Q: What does DD-r2SCAN give for the V_Si-Ti_Si complex in 4H-carborundum (hexagonal and quasi-cubic Si sites, net spin 2 μB at charge 0 and 3 μB at charge -1, metastable configuration at charge 0) (remark: the same atoms are lower as another defect; may be a broken-symmetry spin state; the spin is unsure; the pair isn't bound at some charges; such values missed their lab check)?
A: The vertical emission energy if radiative (electron capture at charge 0) is 2.05 eV, the vertical photoionization energy (electron release from charge -1) is 2.57 eV, the vertical emission energy if radiative (hole capture at charge -1) is 0.94 eV and the vertical photoionization energy (hole release from charge 0) is 1.45 eV.